Computed values

crystal	system	functional	remark	result
gaseous Cl2	name: chlorine	binary-encounter-Bethe (BEB) theory on G0W0 levels//ωB97X-D3(BJ)	not checked against measurements	total ionization cross section at an incident electron energy of 100 eV 6.45 Å²; total ionization cross section at an incident electron energy of 200 eV 4.97 Å²; total ionization cross section at an incident electron energy of 500 eV 2.84 Å²; total ionization cross section at an incident electron energy of 1000 eV 1.70 Å²
transition state of the gas-phase ligand exchange Mo(N(CH3)2)4 + SiH2I2 → Mo(N(CH3)2)3I + SiH2IN(CH3)2	step 2 of the 2-step singlet mechanism	ωB97X-D3(BJ)	-	absolute value of the imaginary frequency 72 cm^-1; Hirshfeld partial charge summed over the first reactant's atoms 0.21 e